Compound; Space group; Theory; Volume [Å³ per atom]
AlWCl8; Cmcm; DFT (r2SCAN); 28.7